First-principles data

Compound; Space group; System; Theory; Remark; Result; experiment
Mn3Al9Sn; P63/mmc, hexagonal; -; DFT (r2SCAN); -; volume 16 Å³ per atom; -
ScHf3Si4; Pm, monoclinic; -; r²SCAN+rVV10; -; "shear modulus 91 GPa; Young's modulus 226 GPa"; -
YScAl; P63/mmc; (10-13) surface; DFT (r2SCAN); -; work function 3.3 eV; -
Fe3Rh3Ge2; Pmmm, orthorhombic; -; DFT (r2SCAN); -; formation energy -0.3 eV per atom; -
Mg32CrPt16Sn15; Fmm2, orthorhombic; -; DFT (r2SCAN); -; "density 7.65 g/cm³; energy above competing phases 28 meV/atom; cohesive energy 3.68 eV/atom; states at Fermi level 0.16 per eV per atom"; -
Gd2ZnTiO6; P21/c, monoclinic; -; r²SCAN+U+rVV10; -; formation energy -3.3 eV per atom; -
AgRhO2; P63/mmc, hexagonal; -; r²SCAN+U+rVV10; -; volume 13 Å³ per atom; -
Ti3CSb; Imma, orthorhombic; -; DFT (r2SCAN); -; "density 6.08 g/cm³; energy above competing phases 77 meV/atom; cohesive energy 5.54 eV/atom; states at Fermi level 0.58 per eV per atom"; -
Tl2SnSb2Te6; P-31m, trigonal; -; r²SCAN+rVV10; -; volume 35 Å³ per atom; -
Pb5Zr2Ti3O15; Pmm2, orthorhombic; interstitial hydrogen (H_i); r²SCAN, against HSE06's band edges; -; "defect's donor level, below the conduction-band bottom 0.68 eV; defect's deepest level, from the nearer band edge 0.68 eV; defect's acceptor level, above the valence-band top 2.68 eV; formation energy of interstitial H⁺ at the valence-band top -1.33 eV"; -
Pt3Ge4; R-3m, rhombohedral; interstitial chlorine (Cl_i); DFT (r2SCAN); -; "volume that one added Cl atom takes up 33.8 Å³; change of the cell's net moment with one Cl atom added 0.00 μB"; -
Sr3Ga3N5; P-1, triclinic; -; hybrid DFT (HSE06); -; calculated band gap 2.6 eV; -
Ba3ZnB5O10(PO4); Pmn21, orthorhombic; (1 0 1) surface; DFT (r2SCAN); may be polar; surface energy 0.7 J/m²; -
NiAl31Bi16Sb16; C2, monoclinic; -; r²SCAN+rVV10; -; "shear modulus 28 GPa; Young's modulus 71 GPa"; -
Hf5NiAs3; P63/mcm; (10-10) surface; learned potential, on a structure that it relaxed and DFT didn't; -; adsorption energy of CO by a learned potential, on a structure that it relaxed and DFT didn't -1.71 eV; -
Heusler Ru2MnSi(1 1 0) surface; Fm-3m, cubic; -; RPBE; -; adsorption energy of H by RPBE -0.568 eV; -
Ca3Ga3N5; P-1; -; G0W0 with spin-orbit coupling; -; calculated band gap 3.1 eV; -
TiCdAl2(2 1 2) surface; P4/mmm, tetragonal; -; DFT (r2SCAN); -; work function 4.2 eV; -
CoSbS; P213, cubic; -; r²SCAN+rVV10; -; "density 7.20 g/cm³; energy above competing phases 18 meV/atom; cohesive energy 3.98 eV/atom"; density = 7.08 g/cm³ (ullmannite type, high-pressure modification, 298 K, X-ray density)
YTa3N6; P21/m, monoclinic; -; DFT (r2SCAN); with most of the surface rearranged; "mean surface energy of the equilibrium shape 1.07 J/m²; share of the equilibrium shape on its main form of face 37.3 %; flatness of the equilibrium shape 1.21; elongation of the equilibrium shape 1.49; sphericity of the equilibrium shape 0.85; formation energy of a 5 nm particle -1.184 eV per atom"; -
Hf9W4Co; P63/mmc, hexagonal; -; DFT (r2SCAN); -; bulk modulus 154 GPa; -
Ba3CdO; I4/mcm, tetragonal; -; r²SCAN+rVV10; -; magnetic moment 0.0 μB per atom; -
Cu2SiTe2S; Cmc21, orthorhombic; -; hybrid DFT (HSE06); -; "calculated least direct gap 1.12 eV; calculated band gap with spin-orbit coupling 0.94 eV"; -
In4Se3; Pnnm; -; r²SCAN+rVV10; -; "elongation of the equilibrium shape 1.24; flatness of the equilibrium shape 1.11; share of the equilibrium shape on its main form of face 23 %; mean surface energy of the equilibrium shape 0.477 J/m²; formation energy of a 5 nm particle -0.445 eV per atom; sphericity of the equilibrium shape 0.93"; -
Zn8Ga15BO32; R-3m; -; r²SCANh; -; formation energy -2.0 eV per atom; -
GdNiSi2(1 1 1) surface; Cmcm, orthorhombic; -; DFT (r2SCAN); -; work function 4.1 eV; -
Sr4Sn2Se9; Pbam, orthorhombic; -; hybrid DFT (HSE06); -; "calculated least direct gap 1.58 eV; calculated band gap with spin-orbit coupling 1.54 eV"; -
arcanite (K2SO4); -; -; DFT (r2SCAN); -; "density 2.69 g/cm³; cohesive energy 4.34 eV/atom"; density = 2.662 g/cm³ (arcanite, orthorhombic)
Mg2In2Te2Se3; P-3m1, trigonal; -; r²SCAN+rVV10; -; calculated band gap 1.6 eV; -
Fe2BeSi; I4/mmm, tetragonal; -; DFT (r2SCAN); -; volume 10 Å³ per atom; -
Sr4Nb5O15; C2/c; -; DFT (r2SCAN); -; magnetic moment 0.0 μB per atom; -
Zr3SiO; Cmcm; -; DFT (r2SCAN); -; "shear modulus 93 GPa; Young's modulus 233 GPa"; -